HfO₂/SiO₂ dielectric stack on the (001) surface of Si₀.₇₅Ge₀.₂₅ constrained in plane to the Si lattice constant, Si vacancy with added 3 H (charge 0; spin moment 1 μB; 2.9 Å into the Si0.75Ge0.25 from the Si0.75Ge0.25/SiO2 interface at the channel's upper face; nearest its centre are H at 1.0 Å, H at 1.2 Å and H at 1.2 Å) in a stack by PBEsol on HSE06 geometries (remark: atoms' shifts narrowly missed their lab check; one small model of the interface; the alloy is an ordered stand-in) => change in initial-state Ge 2p binding energy caused by the defect at one atom 3.9 Å from its centre -0.03 eV, change in initial-state Si 2p binding energy caused by the defect at one atom 3.9 Å from its centre 0.04 eV, defect-induced initial-state Si 2p binding-energy shift averaged over 2 atoms 4.0 Å from the defect center -0.06 eV, change in initial-state Ge 2p binding energy caused by the defect at one atom 4.1 Å from its centre -0.02 eV, defect-induced initial-state Si 2p binding-energy shift averaged over 3 atoms 4.1 Å from the defect center -0.07 eV, change in initial-state Si 2p binding energy caused by the defect at one atom 4.3 Å from its centre -0.12 eV